Calculated properties

Crystal  Space group  System  Theory  Remark  Result
tetragonal barium manganese phosphide BaMn$_2$P$_2$  No. 139  -  r²SCAN  -  net magnetization 0.67 μ_B/atom
rhombohedral GaInNAs  No. 160  (11$\bar{2}$0) face, film 5.4 angstroms in thickness  LDA  -  conduction band minimum below the vacuum level 4.77 eV
trigonal indium gallium sulfide InGaS$_2$  No. 164  2D slab, 2L  PBE+D3  -  conduction band minimum below the vacuum level 4.49 eV
orthorhombic W-Mo compound WMo  No. 67  (110) face, film 7.7 angstroms in thickness  PBEsol  -  surface energy 3.60 J m-2
orthorhombic hafnium zirconium niobium nitride HfZrNbN$_3$  No. 44  (010) face, film 4.5 angstroms in thickness  PBEsol  doubtful  electronic density of states near the Fermi level (within about 0.2 eV) 0.478 states/eV per atom
sudburyite (PdSb)  -  (11$\bar{2}$0) face, film 6.1 angstroms in thickness  revPBE  doubtful  electronic density of states near the Fermi level (within about 0.2 eV) 0.658 states/eV per atom
MgZn2O3  P3m1  neutral Zn vacancy (site 2 of 4), 36-atom cell, from the pure elements  revPBE  doubtful: it includes the strain energy of another functional's geometry  energy of formation 5.25 eV
tetragonal magnesium tin oxide MgSn$_3$O$_4$  No. 107  neutral antisite Sn on the Mg sublattice, 32-atom supercell, referenced to the pure elements  r²SCAN+rVV10  doubtful: it includes the strain energy of another functional's geometry  energy of formation 2.03 eV
monoclinic Ge$_2$Si$_3$  No. 12  (001) face, d$_{slab}$ = 10.6 Å, hydrogen termination  PBEsol  -  slab thickness between the outermost non-H nuclei 9.882 Å; shortest distance between non-H atoms 2.333 Å
MgCd3Se2Te2  Pm  neutral Te interstitial, 32-atom cell  PBE0  -  calculated max. energy gap near E$_F$ 2.312 eV; calculated occupied-unoccupied gap 2.312 eV
trigonal indium gallium selenide InGa$_3$Se$_4$  No. 156  neutral vacancy on the In sublattice, cell size N$_{atoms}$ = 32  PBE0  doubtful  total magnetization of the cell 1 Bohr magnetons
rhombohedral Si$_2$GeSn  No. 160  (11$\bar{2}$0) face, d$_{slab}$ = 8.2 Å, hydrogen termination  PBEsol  -  conduction band minimum below the vacuum level 3.43 eV